Calculated properties

TiVB2O6 (R-3, rhombohedral); r2SCAN+U; ΔE_f -2.80 eV/atom
SrAc2S4 (Cmcm); r2SCAN; ΔE_f -2.43 eV/atom
Ca3Ru6Ga2Ge4 (I4/mmm); r2SCAN; ΔE_f -0.47 eV/atom
Ir2Ni (P4/mmm, tetragonal); r2SCAN; ΔE_f 0.04 eV/atom
WHfS (P4/nmm, tetragonal); r2SCAN+rVV10; ΔE_f -0.94 eV/atom
Na2MnSnS4 (I-4); r2SCAN; ΔE_f -1.03 eV/atom
WNiNaCl6 (P222_1, orthorhombic); r2SCAN+U+rVV10; ΔE_f -1.21 eV/atom
ordered FeTe1.5Se0.5 (R-3, rhombohedral); r2SCAN; ΔE_f -0.05 eV/atom
Al3Cr4Sc2C3 (C2/m, monoclinic); r2SCAN; ΔE_f -0.41 eV/atom
CrCoLi2O4 (R-3m, rhombohedral); r2SCAN+U; ΔE_f -2.05 eV/atom
ZnPtTb (Pnma, orthorhombic); PBE; ΔE_f -0.96 eV/atom
NH4PCl4 (P21); r2SCAN+D4; ΔE_f -0.73 eV/atom
Sn2Co6Mn3Te (Immm, orthorhombic); r2SCAN; ΔE_f -0.11 eV/atom
Cs2ZnSiO4 (Cmc21); r2SCAN; ΔE_f -2.30 eV/atom
TlCuCdTe2 (I-4m2); r2SCAN+rVV10; ΔE_f -0.25 eV/atom
FeUSi2 (Cmcm, orthorhombic); r2SCAN; ΔE_f -0.38 eV/atom
TcIrF8 (C2/c, monoclinic); r2SCAN; ΔE_f -1.93 eV/atom
Bi4Ni3Gd3 (I-43d, cubic); PBE; ΔE_f -0.58 eV/atom
BaNb3Sn5 (P6/mmm), no spin; r2SCAN; ΔE_f -0.30 eV/atom
cobalt pentlandite (Co9S8); r2SCAN; ΔE_f -0.43 eV/atom; vs expt.: formation enthalpy = -820 kJ/mol
CrLi2HO2 (Immm, orthorhombic); r2SCAN; ΔE_f -1.77 eV/atom
cadmium metatantalate (P-31m, trigonal); r2SCAN; ΔE_f -2.72 eV/atom
sodium cuprate(III) (R-3m, rhombohedral); r2SCAN; ΔE_f -1.12 eV/atom
InTl5Na2 (I4/mmm, tetragonal); r2SCAN; ΔE_f -0.10 eV/atom